Simulation summary

LAK on r²SCAN geometries gives cubic SrTiO3 (Pm-3m) with Sn on 12.5% of the Ti sites (2.1×10²¹ cm⁻³) (periodic array of neutral dopants, at the undoped r2SCAN lattice, no spin-orbit coupling) (remark: the same calculation in HSE06 missed its lab check; forms that distort the whole host were lower) a computed change in the band gap on doping (between the host-like band edges) of 0.118 eV.
HSE06 on r²SCAN+rVV10 geometries gives 2H-WSe₂:Br (P63/mmc, 6.25% Se-site substitution, [Br] = 2.0×10²¹ cm⁻³) (neutral dopants periodically arranged in the layered bulk, cell fixed to the undoped r2SCAN+rVV10 one, spin-orbit interaction omitted) (remark: this method missed its lab check) a computed change in the band gap on doping (between the host-like band edges) of -0.209 eV.
LAK on r²SCAN geometries predicts that InN (space group P6_3mc) doped with 8.9×10²⁰ cm⁻³ of C replacing 2.78% of the In atoms (periodic charge-neutral dopants, lattice of the undoped crystal from r2SCAN, site point group m, no spin-orbit coupling) (remark: the same calculation in HSE06 missed its lab check) has a computed change in the band gap on doping (between the host-like band edges) of -0.108 eV.
LAK on r²SCAN+rVV10 geometries gives 2H-MoS2 (P63/mmc) with As on 1.56% of the S sites (5.8×10²⁰ cm⁻³) (bulk layered crystal, periodic array of neutral dopants, at the undoped r2SCAN+rVV10 lattice, no spin-orbit coupling) (remark: the same calculation in HSE06 missed its lab check) a computed change in the band gap on doping (between the host-like band edges) of -0.046 eV.
DFT-r2SCAN predicts that Zn₂SnO₄ (P₄₁₂₂), with 12.5% of Sn replaced by W (1.5 × 10^21 cm^-3) (neutral dopants arranged periodically, fixed undoped r2SCAN cell, without spin-orbit interaction) (remark: the same calculation in HSE06 missed its lab check; dopant states pin the Fermi level, so the carrier count is an estimate) has a computed change in the band gap on doping (between the host-like band edges) of 0.139 eV.
LAK on r²SCAN geometries gives silicon-doped GaP (F-43m) with a dopant concentration of 7.7×10²⁰ atoms/cm³ (3.12% of the phosphorus replaced) (neutral dopants arranged periodically, fixed undoped r2SCAN cell, without spin-orbit interaction) (remark: the same calculation in HSE06 missed its lab check) a computed change in the band gap on doping (between the host-like band edges) of -0.132 eV.
HSE06 on r²SCAN geometries gives 4H-SiC (P63mc) with a substitutional O concentration of 1.3×10²¹/cm³ (2.78% of Si lattice sites) (periodic dopant array (neutral), hexagonal site, first shell 4 C, lattice not relaxed for doping (undoped r2SCAN), Cs point group at the site, without SOC) (remark: not checked against measurements; another form is close in energy, and other methods may prefer it; other states lie between the host-like edges) a computed change in the band gap on doping (between the host-like band edges) of 0.157 eV and a computed gap between the doped cell's filled and empty bands (at the sampled k-points) of 1.051 eV.
TASK on r²SCAN geometries gives chlorine-doped ZnTe (F-43m) with a dopant concentration of 5.6×10²⁰ atoms/cm³ (3.12% of the tellurium replaced) (ordered neutral dopants, r2SCAN+rVV10 lattice parameters of the pristine host, spin-orbit coupling neglected) (remark: the same calculation in HSE06 missed its lab check) a computed change in the band gap on doping (between the host-like band edges) of -0.275 eV.
r²SCAN on r²SCAN+rVV10 geometries predicts that 2H-MoSe₂ (P63/mmc) substitutionally doped with titanium to 6.7×10²⁰ cm⁻³ (4.17% of the molybdenum sites) (neutral dopants periodically arranged in the layered bulk, cell fixed to the undoped r2SCAN+rVV10 one, spin-orbit interaction omitted) (remark: the same calculation in HSE06 missed its lab check) has a computed change in the band gap on doping (between the host-like band edges) of -0.074 eV.
LAK on r²SCAN geometries gives lithium-doped ZnTe (F-43m) with a dopant concentration of 2.8×10²⁰ atoms/cm³ (1.56% of the zinc replaced) (ordered neutral dopants, r2SCAN+rVV10 lattice parameters of the pristine host, spin-orbit coupling neglected) (remark: the same calculation in HSE06 missed its lab check) a computed change in the band gap on doping (between the host-like band edges) of 0.000 eV.
TASK on r²SCAN geometries predicts that InN (space group P6_3mc) doped with 4.5×10²⁰ cm⁻³ of Ge replacing 1.39% of the In atoms (neutral dopants arranged periodically, fixed undoped r2SCAN cell, without spin-orbit interaction) (remark: the same calculation in HSE06 missed its lab check) has a computed change in the band gap on doping (between the host-like band edges) of -0.028 eV.
HSE06 on r²SCAN geometries predicts that ZnSe (F-43m) with I on 6.25% of the Se sites (1.4×10²¹ cm⁻³) (periodic array of neutral dopants, at the undoped r2SCAN lattice, no spin-orbit coupling) (remark: this method missed its lab check) has a computed change in the band gap on doping (between the host-like band edges) of -0.052 eV.
LAK on r²SCAN geometries gives arsenic-doped ZnTe (F-43m) with a dopant concentration of 2.8×10²⁰ atoms/cm³ (1.56% of the tellurium replaced) (ordered neutral dopants, r2SCAN+rVV10 lattice parameters of the pristine host, spin-orbit coupling neglected) (remark: the same calculation in HSE06 missed its lab check) a computed change in the band gap on doping (between the host-like band edges) of -0.041 eV.
LAK on r²SCAN geometries gives 4H-SiC (P63mc) with S on 2.78% of the Si sites (1.3×10²¹ cm⁻³) (periodic array of neutral dopants, site beside 4 C (hexagonal), at the undoped r2SCAN lattice, site symmetry m, no spin-orbit coupling) (remark: not checked against measurements; another form is close in energy, and other methods may prefer it; other states lie between the host-like edges) a computed change in the band gap on doping (between the host-like band edges) of 0.092 eV.
DFT-r2SCAN gives Sb-doped anatase TiO₂ (I41/amd) with 3.12% of the Ti sites substituted (9.1×10²⁰ cm⁻³) (neutral dopants arranged periodically, fixed undoped r2SCAN cell, without spin-orbit interaction) (remark: the same calculation in HSE06 missed its lab check) a computed change in the band gap on doping (between the host-like band edges) of 0.110 eV.
HSE06 on r²SCAN geometries predicts that cubic BN (F-43m) doped with Be on 1.56% of the B sites (1.3×10²¹ cm⁻³) (neutral dopants arranged periodically, fixed undoped r2SCAN cell, without spin-orbit interaction) (remark: this method missed its lab check) has a computed change in the band gap on doping (between the host-like band edges) of -0.092 eV.
TASK on r²SCAN geometries gives GaAs (F-43m) with Hg on 1.56% of the Ga sites (3.4×10²⁰ cm⁻³) (periodic array of neutral dopants, at the undoped r2SCAN lattice, no spin-orbit coupling) (remark: the same calculation in HSE06 missed its lab check) a computed change in the band gap on doping (between the host-like band edges) of -0.098 eV.
HSE06 on r²SCAN geometries predicts that hexagonal AlN (P63mc) with Sc substituting for 2.78% of the Al atoms (1.3×10²¹ cm⁻³) (neutral dopants arranged periodically, fixed undoped r2SCAN cell, without spin-orbit interaction) (remark: this method missed its lab check) has a computed change in the band gap on doping (between the host-like band edges) of 0.054 eV.
HSE06 on r²SCAN geometries predicts that GaAlAs₂:Zn (P-4m2, 12.5% of Ga sites, [Zn] = 1.4×10²¹ cm⁻³) (ordered alloy, neutral dopants in a periodic supercell, undoped r2SCAN lattice parameters, without SOC) (remark: this method missed its lab check) has a computed change in the band gap on doping (between the host-like band edges) of 0.028 eV.
HSE06 on r²SCAN geometries predicts that hexagonal wurtzite-phase CdS, space group P6₃mc (No. 186), with Ga on 6.25% of the Cd sites (1.2×10^21 cm^-3) (ordered neutral dopants, r2SCAN+rVV10 lattice parameters of the pristine host, spin-orbit coupling neglected) (remark: this method missed its lab check) has a computed change in the band gap on doping (between the host-like band edges) of -0.342 eV.
r²SCAN on r²SCAN+rVV10 geometries predicts that γ-InSe:As (R3m) with 6.25% of Se replaced by As (1.1 × 10^21 cm^-3) (bulk layered material, dopants in the neutral charge state, periodically repeated, on the site beside 3 In below the midplane of its layer (along z), pristine-host r2SCAN+rVV10 cell, 3m point symmetry, without SOC) (remark: the same calculation in HSE06 missed its lab check; another form is close in energy, and other methods may prefer it) has a computed change in the band gap on doping (between the host-like band edges) of -0.132 eV.